First-principles data

compound & case & theory & remark & vertical level above valence band of orthorhombic Hf0.5Zr0.5O2 (charge 0 to +1) [eV] & relaxation energy after the vertical transition (charge 0 to +1) [eV] & mass-weighted displacement ΔQ between the charge states (+1/0) [amu^½ Å] \\
\hline
H interstitial (H_i) near the interface, o-Hf$_{0.5}$Zr$_{0.5}$O$_2$(100) on a-Al$_2$O$_3$ & 0.9 Å into the orthorhombic Hf0.5Zr0.5O2 from interface 2, bonded to 1 O at charge +1, bonded to 1 Al + 1 Hf + 1 Zr at charge -1 & HSE06 & one site in one model; a metastable level; the H stays a proton, with its electrons on the stack's own atoms; this method missed its lab check; includes rebonding & 3.60 & 1.39 & 4.8 \\